LDA gives PbGe (P6₃mc) (under biaxial strain of +1.5% in the (11-20) plane, other dimensions fixed) a density of states within about 0.2 eV of the Fermi level of 0.117 states/eV per atom, an energy relative to the unstrained cell of 4.689 meV/atom and a mean in-plane stress, positive in tension of 1.626 GPa.

PET-OMAD-S (machine-learned potential) predicts that Bi₂Zn₃ (Pn-3m) (remark: without LO-TO splitting) has a top optical phonon of 139 cm-1.

PBE gives GaIn₃Sb₄ (P-43m) a lowest optical phonon at the zone centre (negative if imaginary) of 34.10 cm⁻¹.

r2SCAN gives BiAuIn₂ (F-43m) a volume of 25.4 Å³/atom.